| Compound | Symmetry | Theory | Result | experiment |
|---|---|---|---|---|
| monoclinic AgSb2O6 | C2/m | HSE06 | calculated minimum direct band gap 1.83 eV | - |
| monoclinic ordered MnI2.5Cl0.5 | Pm | HSE06 | calculated minimum direct band gap 0.45 eV | - |
| Na4SnS4 | P-421c | HSE06 | calculated minimum direct band gap 3.20 eV; calculated fundamental gap including spin–orbit effects 3.19 eV; calculated minimum vertical band gap in the presence of SOC 3.19 eV | Na4SnS4 (tetragonal, second modification): band gap = 3.25 eV |
| monoclinic Li2PbGeTe4 | Cm | r2SCAN+rVV10 | calculated minimum direct band gap 0.72 eV; calculated fundamental gap including spin–orbit effects 0.64 eV | - |
| rhombohedral rubidium hexabromouranate(V) | R-3 | HSE06 | calculated minimum direct band gap 2.86 eV | - |
| rhombohedral Sr2Pt3O8 | R-3m | HSE06 | calculated minimum direct band gap 2.60 eV; calculated fundamental gap including spin–orbit effects 2.53 eV; calculated minimum vertical band gap in the presence of SOC 2.69 eV | - |
| tetragonal Ce2Hf2O5S2 | I4/mmm | HSE06 | calculated minimum direct band gap 2.49 eV | - |
| Fr2GeSe3 | C2/m | r2SCAN+rVV10 | calculated minimum direct band gap 2.14 eV; calculated fundamental gap including spin–orbit effects 2.02 eV; calculated minimum vertical band gap in the presence of SOC 2.08 eV | - |